| compound | space group | functional | computed E_gap [eV] |
|---|---|---|---|
| GeBi₃SbS₇ | #156 | vdW-DF-cx | 0.5 |
| InB₇P₅As₃ | #8 | vdW-DF-C09 | 0.0 |